Computed values

glassy HfAl2O5, reaction Al-O + H2O → Al-OH + H-O of one molecule with one Al-O bond, for one 1.71 Å Al–O bond chosen for a low-energy transition state, attacked Al bonded to 4 O, leaving O bonded to 2 Al and 1 Hf at 123° and 128° to that bond | r2SCAN on r2SCAN+rVV10 geometries (remark: not checked against measurements; a learned potential made the glass; other bonds change too; the search is unsure in glasses with a metal) | encounter complex energy relative to the infinitely separated molecule and glass: -0.20 eV
hydrogenated amorphous silicon nitride (SiN:H) with 20% H (modelled as Si44N62H26), reaction Si-H + HBr → Si-Br + H2 of one molecule with one Si-H bond, at one 1.48 Å bond picked for a low product, with the attacked Si bonded to 1 H and 3 N, and the leaving H to 1 Si | rev-vdW-DF2 on r2SCAN+rVV10 geometries (remark: not checked against measurements; the glass is a bond-switching model) | encounter complex energy relative to the infinitely separated molecule and glass: -0.74 eV
glassy Si2N2O, reaction Si-N + NH3 → Si-NH2 + H-N of one molecule with one Si-N bond, attack on the Si of an SiN4 unit at one 1.79 Å bond chosen for a low saddle point, leaving N shared by 3 Si at 93° and 156° to that bond | rev-vdW-DF2 on r2SCAN+rVV10 geometries (remark: not checked against measurements; a learned potential made the glass) | encounter complex energy relative to the infinitely separated molecule and glass: -0.26 eV
amorphous phosphosilicate with a 1:8 phosphorus-to-silicon atom ratio (represented by Si32P4O74), reaction Si-O + H2O → Si-OH + H-O of one molecule with one Si-O bond, for cleavage of one 1.63 Å bond selected for a low transition-state energy, where the attacked Si has 4 O neighbors and the departing O has 2 Si neighbors, with an Si–O–Si angle of 126° | rev-vdW-DF2 on r2SCAN+rVV10 geometries (remark: not checked against measurements; the glass is a bond-switching model) | encounter complex energy relative to the infinitely separated molecule and glass: -0.30 eV
glassy Hf2Si2O5N2, reaction Hf-N + H2O → Hf-OH + H-N of one molecule with one Hf-N bond, r(Hf–N) = 2.01 Å, one bond selected for low ETS, attacked Hf CN = 3 (O) + 2 (N), leaving N CN = 4 (Hf), θ(Hf–N–Hf) = 96°/103°/151° to this bond | r2SCAN on r2SCAN+rVV10 geometries (remark: not checked against measurements; a learned potential made the glass; other bonds change too; the search is unsure in glasses with a metal) | encounter complex energy relative to the infinitely separated molecule and glass: -0.59 eV
hydrogenated amorphous SiCN with 21 atomic percent hydrogen (simulated as Si46N32C26H28), reaction Si-H + NH3 → Si-NH2 + H2 of one molecule with one Si-H bond, at one 1.49 Å bond picked for a low product, with the attacked Si bonded to 1 H, 2 N and 1 C, and the leaving H to 1 Si | rev-vdW-DF2 on r2SCAN+rVV10 geometries (remark: not checked against measurements; the glass is a bond-switching model; this glass's gap and easiest reactions may be those of defects) | encounter complex energy relative to the infinitely separated molecule and glass: -0.34 eV
a-SiC:H with 42 at.% H (modeled as Si40C44H60), reaction Si-CH3 + HF → Si-F + CH4 of one molecule with one Si-CH3 bond, one representative site: d(Si–C) = 1.86 Å, attacked Si neighbors 4 C, leaving C neighbors 3 H + 1 Si, ∠Si–C–X = 107°, 113°, 114° from this bond | r2SCAN on r2SCAN+rVV10 geometries (remark: not checked against measurements; the glass is a bond-switching model) | encounter complex energy relative to the infinitely separated molecule and glass: 0.05 eV
B- and P-doped silica glass with B:P:Si = 3:2:14 (simulated as Si28B6P4O75), reaction B-O + H2O → B-OH + H-O of one molecule with one B-O bond, at a single typical bond 1.38 Å long, where the attacked boron has 3 B–O bonds and the leaving oxygen has 1 O–B and 1 O–P bonds 142° apart | PBE0-D3(BJ) on r2SCAN+rVV10 geometries (remark: not checked against measurements; the glass is a bond-switching model) | encounter complex energy relative to the infinitely separated molecule and glass: -0.43 eV
hydrogenated amorphous SiCN with 39 atomic percent hydrogen (simulated as Si36N22C28H54), reaction Si-H + H2 → Si-H + H2 of one molecule with one Si-H bond, one representative site: d(Si–H) = 1.5 Å, attacked Si neighbors 1 H + 1 N + 2 C, leaving H neighbors 1 Si | PBE0-D3(BJ) on r2SCAN+rVV10 geometries (remark: not checked against measurements; the glass is a bond-switching model) | encounter complex energy relative to the infinitely separated molecule and glass: -0.12 eV
sp²-bonded a-BN, reaction B-N + NH3 → B-NH2 + H-N of one molecule with one B-N bond, at a typical 1.47 Å bond making B–N–B angles of 110° and 122°, target B bonded to 3 N, leaving N to 3 B | rev-vdW-DF2 on r2SCAN+rVV10 geometries (remark: not checked against measurements; the glass is a bond-switching model; other bonds change too) | encounter complex energy relative to the infinitely separated molecule and glass: -0.88 eV
amorphous AlN, reaction Al-N + H2 → Al-H + H-N of one molecule with one Al-N bond, at one 1.79 Å bond picked for a low product, with the attacked Al bonded to 4 N, and the leaving N to 3 Al at angles of 107° and 136° to the bond | PBE0-D3(BJ) on r2SCAN+rVV10 geometries (remark: not checked against measurements; a learned potential made the glass; the search is unsure in glasses with a metal) | encounter complex energy relative to the infinitely separated molecule and glass: 1.01 eV
amorphous hydrogenated silicon-rich nitride (SiN:H) with 13 atomic percent hydrogen (simulation cell Si52N56H16), reaction Si-Si + H2O → Si-OH + H-Si of one molecule with one Si-Si bond, breaking one 2.6 Å bond picked to give a low-energy transition state, where the target Si bonds to 2 N and 2 Si and the outgoing Si to 1 N and 3 Si, making angles of 109°, 112° and 126° with the bond being broken | r2SCAN on r2SCAN+rVV10 geometries (remark: not checked against measurements; the glass is a bond-switching model) | encounter complex energy relative to the infinitely separated molecule and glass: -0.52 eV
glassy TiO2, reaction Ti-O + H2 → Ti-H + H-O of one molecule with one Ti-O bond, attack on the Ti of an TiO5 unit at one 1.87 Å bond chosen for a low saddle point, leaving O shared by 3 Ti at 101° and 124° to that bond | PBE0-D3(BJ) on r2SCAN+rVV10 geometries (remark: not checked against measurements; a learned potential made the glass; other bonds change too; the search is unsure in glasses with a metal) | encounter complex energy relative to the infinitely separated molecule and glass: 0.62 eV
glassy Al2O3, reaction Al-O + H2O → Al-OH + H-O of one molecule with one Al-O bond, at a typical 1.79 Å bond making Al–O–Al angles of 125° and 134°, target Al bonded to 4 O, leaving O to 3 Al | PBE0-D3(BJ) on r2SCAN+rVV10 geometries (remark: not checked against measurements; a learned potential made the glass; other bonds change too; the search is unsure in glasses with a metal) | encounter complex energy relative to the infinitely separated molecule and glass: 0.10 eV
amorphous ZrSiO4, reaction Zr-O + H2O → Zr-OH + H-O of one molecule with one Zr-O bond, at one 2.09 Å bond picked for a low transition state, with the attacked Zr bonded to 5 O, and the leaving O to 3 Zr at angles of 98° and 149° to the bond | rev-vdW-DF2 on r2SCAN+rVV10 geometries (remark: not checked against measurements; a learned potential made the glass; other bonds change too; the search is unsure in glasses with a metal) | encounter complex energy relative to the infinitely separated molecule and glass: -1.15 eV
glassy ZrO2, reaction Zr-O + H2 → Zr-H + H-O of one molecule with one Zr-O bond, for cleavage of one 2.16 Å bond chosen for its low final-state energy, with attack on Zr bound to 6 O and the leaving O bridging 3 Zr at 101° and 102° to the cleaved bond | r2SCAN on r2SCAN+rVV10 geometries (remark: not checked against measurements; a learned potential made the glass; other bonds change too; the search is unsure in glasses with a metal; includes a lasting rearrangement of the glass) | encounter complex energy relative to the infinitely separated molecule and glass: 1.19 eV